Computed values

Formula; System; Theory; Remark; Result
gaseous Sn(Me-amd)2; name: bis(N,N'-dimethylacetamidinato)tin; G0W0@ωB97X-D3(BJ)//ωB97X-D3(BJ); not checked against measurements; "ionisation energy of occupied level 20, counted from the highest, degenerate levels grouped 23.5 eV; ionisation energy of occupied level 21, counted from the highest, degenerate levels grouped 26.1 eV; ionisation energy of occupied level 22, counted from the highest, degenerate levels grouped 28.7 eV"
gaseous GaCl2(OSiMe3); name: dichloro(trimethylsiloxo)gallium; G0W0@ωB97X-D3(BJ)//ωB97X-D3(BJ); not checked against measurements; ionisation energy of occupied level 20, counted from the highest, degenerate levels grouped 30.3 eV
gaseous SbCl2(NiPr2); name: dichloro(diisopropylamido)antimony; G0W0@ωB97X-D3(BJ)//ωB97X-D3(BJ); not checked against measurements; "ionisation energy of occupied level 20, counted from the highest, degenerate levels grouped 22.6 eV; ionisation energy of occupied level 21, counted from the highest, degenerate levels grouped 23.5 eV; ionisation energy of occupied level 22, counted from the highest, degenerate levels grouped 24.2 eV; ionisation energy of occupied level 23, counted from the highest, degenerate levels grouped 25.0 eV; ionisation energy of occupied level 24, counted from the highest, degenerate levels grouped 25.2 eV; ionisation energy of occupied level 25, counted from the highest, degenerate levels grouped 28.0 eV"
gaseous Mg(OH)(acac); name: (acetylacetonato)(hydroxo)magnesium; G0W0@ωB97X-D3(BJ)//ωB97X-D3(BJ); not checked against measurements; "ionisation energy of occupied level 20, counted from the highest, degenerate levels grouped 25.0 eV; ionisation energy of occupied level 21, counted from the highest, degenerate levels grouped 28.5 eV; ionisation energy of occupied level 22, counted from the highest, degenerate levels grouped 31.8 eV"